Within hybrid DFT (HSE06), Al on C's site next to a vacancy of C in C in Fd-3m (net spin 2 μB at charge -1 and 1 μB at charge -2) is found to have a mass-weighted structural difference ΔQ = (Σ m_i ΔR_i²)^½ between charge states -1 and -2 of 0.24 amu^½ Å and a maximum atomic displacement between charge states -1 and -2 of 0.02 Å.
A Ga atom (bonded to 4 O; 3.15 Å from the defect) at an O vacancy with one H 4.2 Å away (charge -1; as H on metal; the missing O was bonded to 2 In and 2 Ga; the metals nearest to the vacant site are In at 1.6 Å, Zn at 1.8 Å, Ga at 1.9 Å, Ga at 3.1 Å and Ga at 3.6 Å) in non-crystalline In–Ga–Zn oxide with [In]:[Ga]:[Zn] = 2:3:1 was studied in HSE06 on r2SCAN geometries (remark: such values missed their lab check; a learned potential made the glass; it may ionize in a larger cell; metals trap two of the electrons, and in HSE06 such forms are almost never as stable as charge +1), where its ⁷¹Ga quadrupolar coupling constant C_Q equals -23.4 MHz.
The (V_Al–Si_Al) defect complex in wurtzite AlN in P63mc (net spin 3 μB at charge +1 and 2 μB at charge 0) was studied in DFT (r2SCAN) (remark: the spin is unsure; such barriers missed their lab check, and real ones can be far lower), where its classical barrier for hole capture at charge state 0 (configuration-coordinate diagram) equals 0.07 eV and its non-radiative hole-capture barrier by Marcus theory, starting from charge state 0 equals 0.07 eV.
An O atom (bonded to 3 In at 2.09 to 2.15 Å) in a-In-Ga-O (cation ratio In:Ga = 3:1) (defect-free, quenched sample 5) was studied in DFT (r2SCAN) (remark: such values missed their lab check; a learned potential made the glass), where its ¹⁷O quadrupole coupling constant (C_Q) equals 4.85 MHz and its electric-field-gradient (EFG) asymmetry η equals 0.36.